Computed values

Compound, Theory, Remark, "Reaction energy E_rxn, non-interacting separate adsorbates [eV]"
CHOH* → HCO* + H* on W(110), r2SCAN+rVV10//rev-vdW-DF2, not checked against measurements, -1.71